First-principles data

- wurtzite zinc oxide, substitutional carbon impurity at the oxygen site, charge -1, spin 1/2, about C1 symmetry, nucleus: Zn with 1 C at 1.97 Å and 3 O at 2.00 to 2.04 Å, 1.97 Å from the atom with the most spin: DD-PBE0 on HSE06 geometries (remark: the isotropic part lacks core polarization) isotropic hyperfine coupling constant of ⁶⁷Zn 53.2 MHz, axial hyperfine parameter b(⁶⁷Zn) (where A∥ = a + 2b) 6.34 MHz
- IGZO (space group P2/m, No. 10), antisite gallium on the zinc sublattice next to a missing zinc atom, Ga and Zn ordered in rows, charge 0, spin 1/2, about Cs symmetry, nucleus: Zn with 4 O at 1.96 to 2.02 Å, 4.38 Å from the atom with the most spin: hybrid DFT (HSE06) (remark: this charge is never the stable one; the isotropic part lacks core polarization) isotropic hyperfine coupling constant of ⁶⁷Zn -2.10 MHz, axial hyperfine parameter b(⁶⁷Zn) (where A∥ = a + 2b) 0.32 MHz
- diamond cubic silicon, substitutional carbon next to substitutional zinc, charge -1, spin 1/2, about Cs symmetry, nucleus: Zn with 1 C at 2.12 Å and 3 Si at 2.42 to 2.53 Å, part of the defect, 2.51 Å from the atom with the most spin: hybrid DFT (HSE06) (remark: the isotropic part lacks core polarization) isotropic hyperfine coupling constant of ⁶⁷Zn -18.2 MHz, axial hyperfine parameter b(⁶⁷Zn) (where A∥ = a + 2b) 8.96 MHz